First-principles data

hexagonal Ta3Re3Co2B (P-62m) by r2SCAN → density 16.58 g/cm³, energy above competing phases 150 meV/atom, cohesive energy 7.20 eV/atom, states at Fermi level 0.54 per eV per atom
ScAl7O12 (R-3) by r2SCAN → density 3.98 g/cm³, energy above competing phases 36 meV/atom, cohesive energy 6.50 eV/atom
trigonal CuAl2SiBS7 (P31) by r2SCAN → density 2.51 g/cm³, cohesive energy 4.32 eV/atom
tetragonal Ba2Mn3Sb2O2 (I4/mmm) by r2SCAN → density 6.00 g/cm³, energy above competing phases 8 meV/atom, cohesive energy 4.21 eV/atom, states at Fermi level 0.16 per eV per atom
Mg3PN (Pm-3m) by r2SCAN → density 2.74 g/cm³, energy above competing phases 14 meV/atom, cohesive energy 3.54 eV/atom
LuAl (Pm-3m) by r2SCAN → density 7.88 g/cm³, energy above competing phases 30 meV/atom, cohesive energy 4.38 eV/atom, states at Fermi level 0.37 per eV per atom
orthorhombic ErOsIr (Imma) by r2SCAN → density 17.31 g/cm³, energy above competing phases 27 meV/atom, states at Fermi level 0.83 per eV per atom
tetragonal Hf9ZnSn2 (P4/mmm) by r2SCAN → density 12.63 g/cm³, energy above competing phases 44 meV/atom, cohesive energy 5.64 eV/atom, states at Fermi level 0.67 per eV per atom